First-principles data

1. amorphous InGaZnO4, Ga atom (bonded to 4 O; 3.85 Å from the defect) at interstitial H (charge +1; as a hydroxyl; nearest metals Zn at 2.3 Å, Ga at 2.5 Å, Zn at 2.6 Å, Ga at 2.7 Å and Zn at 3.4 Å): r2SCAN meta-GGA (remark: not checked against measurements; a learned potential made the glass; without the cell's charged background, about 0.2 eV higher per unit of positive charge; with the core hole its sign may differ) Ga 1s BE shift (initial state only) vs. mean Ga BE of the defect-free film 0.22 eV, initial-state ΔBE(Ga 1s) vs. the same atom without the defect -0.03 eV